Calculated properties

formula & symmetry & system & functional & remark & result \\
\hline
W3Co2Al3 & P-62m & - & HSE06 & - & density of states within about 0.2 eV of the Fermi level 0.369 states/eV per atom; shear modulus (Hill average) 75.14 GPa; Young's modulus (Hill average) 202.0 GPa; elastic constant C11 270.2 GPa; elastic constant C12 182.9 GPa; elastic constant C13 148.1 GPa \\
Hf5Cd4Al & P4/mmm & +1% biaxial strain in the (001) plane & vdW-DF2 & - & density of states within about 0.2 eV of the Fermi level 0.917 states/eV per atom \\
h-ZrRuP & P-62m & +1% biaxial strain in the (11-20) plane & r2SCAN & doubtful: the average over energy may be far from the value at the Fermi level itself, and can even change the other way & density of states within about 0.2 eV of the Fermi level 0.605 states/eV per atom \\
LiHf2Cl6 & P-31m & at 0.5 GPa & revTPSS & - & density of states within about 0.2 eV of the Fermi level 0.776 states/eV per atom \\
Ta5Nb4 & I4/mmm & +3% uniaxial strain along [001], other dimensions held & PBEsol & - & density of states within about 0.2 eV of the Fermi level 1.420 states/eV per atom; energy relative to the unstrained cell 11.83 meV/atom; uniaxial stress, positive in tension 7.552 GPa \\
Ta2CoCu & I4/mmm & - & LDA (VWN) & - & density of states within about 0.2 eV of the Fermi level 0.864 states/eV per atom \\
Mn2CoPb3 & Cmmm & on the lattice of Mn2CoSn3 & TASK & - & density of states within about 0.2 eV of the Fermi level 0.477 states/eV per atom; spin polarisation near the Fermi level -21.51 %; largest spin moment on one atom 3.572 μB \\
Fe2Ni3Cu & P4/mmm & +0.75% biaxial strain in the (110) plane & PBEsol & - & density of states within about 0.2 eV of the Fermi level 0.750 states/eV per atom; spin polarisation near the Fermi level -39.71 %; largest spin moment on one atom 2.523 μB; energy relative to the unstrained cell 0.799 meV/atom; mean in-plane stress, positive in tension 1.546 GPa \\
BaFeRhO6 & P312 & at 3 GPa & PBEsol+SOC & doubtful & density of states within about 0.2 eV of the Fermi level 0.279 states/eV per atom; largest spin moment on one atom 1.760 μB; largest orbital moment on one atom, in size 0.014 μB \\
K2TaI6 & Fm-3m & - & r2SCAN & - & density of states within about 0.2 eV of the Fermi level 0.940 states/eV per atom \\
Ti2CuAl & Pmmm & - & PBEsol & - & density of states within about 0.2 eV of the Fermi level 0.872 states/eV per atom \\
Hf2Ru3N5 & I4/mmm & - & SCAN & - & density of states within about 0.2 eV of the Fermi level 0.346 states/eV per atom; spin polarisation near the Fermi level -48.55 %; largest spin moment on one atom 1.074 μB \\
Ti5Cu4Al & P4/mmm & on the lattice of Ti5Ru4Al & r2SCAN & - & density of states within about 0.2 eV of the Fermi level 0.653 states/eV per atom; spin polarisation near the Fermi level -6.32 %; largest spin moment on one atom 0.674 μB \\
RuPt & P4/mmm & +1.12% shear strain between [001] and [100] & r²SCAN-L & - & density of states within about 0.2 eV of the Fermi level 1.467 states/eV per atom; mean Fermi velocity 4.460 10⁵ m/s; energy relative to the unstrained cell 1.133 meV/atom; shear stress 2.147 GPa \\
Ta5Cr4Mo & P4/mmm & - & PBEsol & - & density of states within about 0.2 eV of the Fermi level 0.905 states/eV per atom; shear modulus (Hill average) 70.07 GPa; Young's modulus (Hill average) 191.4 GPa; elastic constant C11 383.1 GPa; elastic constant C12 158.7 GPa; elastic constant C13 166.2 GPa \\
W3Mo2 & Fmmm & +1.5% uniaxial strain along [001] & PBEsol & - & density of states within about 0.2 eV of the Fermi level 0.544 states/eV per atom; uniaxial stress, positive in tension 5.328 GPa \\
La4NiPdN4 & Cmmm & - & PBEsol+SOC & - & density of states within about 0.2 eV of the Fermi level 0.217 states/eV per atom \\
Rb2NbCl6 & Fm-3m & - & r2SCAN & - & density of states within about 0.2 eV of the Fermi level 1.176 states/eV per atom; shear modulus (Hill average) 8.04 GPa; Young's modulus (Hill average) 20.56 GPa; elastic constant C11 22.65 GPa; elastic constant C12 11.93 GPa; elastic constant C44 10.55 GPa \\
Cr3Rh4 & I4/mmm & +1.5% biaxial strain in the (001) plane & r2SCAN & - & density of states within about 0.2 eV of the Fermi level 1.003 states/eV per atom; mean in-plane stress, positive in tension 5.902 GPa \\
Ni3Cu7 & Cm & - & PBEsol & - & density of states within about 0.2 eV of the Fermi level 0.621 states/eV per atom \\
Sc2TaCo2 & Cmmm & - & AM05 & - & density of states within about 0.2 eV of the Fermi level 1.176 states/eV per atom \\
SrLaZn2Si2 & P-3m1 & +1.5% biaxial strain in the (0001) plane & SG4 & - & density of states within about 0.2 eV of the Fermi level 0.428 states/eV per atom; energy relative to the unstrained cell 4.451 meV/atom; mean in-plane stress, positive in tension 2.190 GPa \\
Co2GaGe & Fm-3m & - & LDA & - & density of states within about 0.2 eV of the Fermi level 0.675 states/eV per atom; mean Fermi velocity 3.000 10⁵ m/s; spin polarisation near the Fermi level -2.21 %; largest spin moment on one atom 0.433 μB \\
Zr6N & P-31m & +1% uniaxial strain along [11-20], other dimensions held & PBEsol & - & density of states within about 0.2 eV of the Fermi level 0.904 states/eV per atom; energy relative to the unstrained cell 1.121 meV/atom; uniaxial stress, positive in tension 1.859 GPa \\